- clean NiSi(010) slab (Miller indices referred to the Pnma cell with b shortest), surface Ni atom (bonded to 4 Si, and to Cl and W of the adsorbate; 0.2 Å above the adsorbate-free surface's top heavy atom) beside intact adsorbed WCl5, surface coverage 0.89 nm⁻²: r2SCAN ΔSCF on r2SCAN+rVV10 geometries (remark: its lab check passed, but had no case like this; the thin slab distorts; the surface is metastable, as it has a lower form; at best metastable, as a reacted form is lower) Ni 2p3/2 chemical shift referenced to the substrate's own Ni 2p3/2 line -0.81 eV, initial-state part of BE(Ni 2p3/2) − BE(substrate Ni 2p3/2) -0.72 eV, final-state relaxation term in BE(Ni 2p3/2) − BE(substrate Ni 2p3/2) -0.09 eV